Formula; System; Method; Remark; log10(k∞,max/s⁻¹) at 200 °C; log10(k∞,max/s⁻¹) at 300 °C; log10(k∞,max/s⁻¹) at 400 °C
gas-phase reaction Fe(CO)4(py) → Fe(CO)3(py) + CO; py: pyridine; a collision-limit estimate on r2SCAN-D4//PBE0-D3(BJ); "not checked against measurements; a ground state's spin is unsure"; 4.1; 6.9; 8.8
gas-phase reaction [Ga(NEtMe)3]2 → 2 Ga(NEtMe)3; -; a collision-limit estimate on ωB97M-V//PBE0-D3(BJ); not checked against measurements; 2.9; 6.2; 8.5